a (100)-oriented Rb$_2$CdCl$_2$Br$_2$ surface in I4/mmm (10.4 Å film) was studied in DFT (LDA), where its ionization energy equals 6.27 eV.
Within optB88-vdW, Sn2Ge3 in I41 is found to have a density of states within about 0.4 eV of the Fermi level of 0.070 states/eV per atom.
BaPdSn in P2$_1$3 was studied in OFR2, where its density of states within about 0.4 eV of the Fermi level equals 0.386 states/eV per atom.
S substituting for O (2-fold site) in IrCu2O5 in C2/c (1 in 30) was studied in DFT-PBEsol, where its density of states within about 0.4 eV of the Fermi level equals 0.683 states/eV per atom.
a (100)-oriented Ti$_3$SnC surface in P4/mbm (5.9 Å film) was studied in hybrid DFT (HSE06) (remark: doubtful: it includes the strain energy of another functional's geometry), where its surface energy equals 2.18 J/m².
Within HSE03, Mn substituting for Ni (site 4 of 4) in MoNi9Al2 in P4/mmm (11.1% Mn) is found to have a density of states within about 0.4 eV of the Fermi level of 0.368 states/eV per atom, a spin polarisation near the Fermi level of -24.74 %, a net spin moment of the cell of 2.345 μB and a largest spin moment on one atom of 3.533 μB.
Fe3GaAl2 in P4/mmm was studied in DFT-PBEsol, where its lattice constant a equals 2.853 Å and its lattice constant c equals 8.514 Å.
Cd on the Tl site (CdTl) in Li$_5$Tl$_2$ in R$\bar{3}$m (1 in 8) was studied in DFT (r2SCAN), where its substitution energy equals 0.27 eV.
Within DFT (r2SCAN), a neutral Nb vacancy (VNb) (site 2 of 2) in Nb$_3$W$_4$Mo in P4/mmm (32-atom cell) is found to have a mean outward shift of the defect site's first shell of neighbours of -0.036 Å and a largest shift of a host atom of 0.041 Å.
Within SG4, neutral antisite Pd on the Pt sublattice (Pd$_\text{Pt}$) (next to 4 Pd, 6 Pt and 2 V) in VPt$_4$Pd$_2$ in C2/m (28-atom cell, from the pure elements) (remark: doubtful: it includes the strain energy of another functional's geometry) is found to have a formation energy of 0.12 eV.
SrRhF6 in R-3m was studied in hybrid DFT (HSE06), where its largest spin moment on one atom equals 0.747 μB.
Within TM, a (100)-oriented YNbAsO surface in P4/nmm (5.9 Å film) is found to have a work function of 3.63 eV.